C2NbTi [P4/mmm, tetragonal] by PET-OMAD-S (machine-learned potential) => incompressibility 256 GPa